DFT results

VPtSe4 in C2/m, 2D sheet, 1 layer; BEEF-vdW; magnetic moment: 0.16 μ_B/atom
BaTeI in C2/m, S_I defect, 1 in 10; HSE06 hybrid DFT (remark: doubtful: the cells may be in different spin or electronic states, so their differences needn't come from the stated change); theoretical largest gap near E_F: 1.495 eV
intermetallic RbKMg2Bi2 in P4mm, No. 99, neutral potassium-on-rubidium antisite defect, 24-site supercell, all Δμ = 0 relative to the elemental phases; DFT (PBEsol); formation enthalpy: -0.01 eV
LaPd4Ga in Cmmm, In_Ga defect, 1 in 6; optB88-vdW; N(E) within ~0.4 eV of E_F: 0.356 states/eV per atom
ZrI2Cl in Amm2; r²SCAN+D3(BJ); theoretical largest gap near E_F: 0.740 eV; theoretical HOMO-LUMO gap: 0.342 eV
(001) LaPd4Ge2 surface in P4_2/mnm, 7.9 Å film; HSE06 hybrid DFT (remark: doubtful: it includes the strain energy of another functional's geometry); specific surface energy: 1.42 J/m^2
(010) SrHOI surface in Pnma, 10.5 Å film; TASK; ionisation energy: 5.42 eV
B4As3P in P-43m; DFT (PBEsol); electron band mass: 0.30 m_0